Within HSE06, scheelite-type zirconium orthogermanate ((100) in-plane biaxial strain of -0.8%) is found to have a calculated energy band gap of 5.8 eV.
MgFe2O3 (space group C2/m, No. 12) (under 3 GPa pressure) was studied in HSE06 (remark: not the ground state; doubtful), where its calculated energy band gap equals 2.8 eV.
AlGaN2 (space group Cmmm, No. 65) was studied in PBEsol, where its calculated energy band gap equals 2.8 eV.
Within HSE06, delafossite CuAlO2 (space group R-3m) is found to have a calculated energy band gap of 3.5 eV.
Pb3Sn2S4Se (space group R3m) (+1.6% biaxial strain in the (0001) plane, other dimensions held) was studied in HSE06, where its calculated energy band gap equals 0.5 eV.
Within MS-PBEl, AuSi2P3 (space group Imm2, No. 44) is found to have a calculated energy band gap of 0.0 eV.
Zr4CuSnC2 (space group P-6m2, No. 187) was studied in HSE06, where its calculated energy band gap equals 0.0 eV.
BeCdGeO4 (space group I-4, No. 82) was studied in r²SCAN+D3(BJ), where its calculated energy band gap equals 3.2 eV.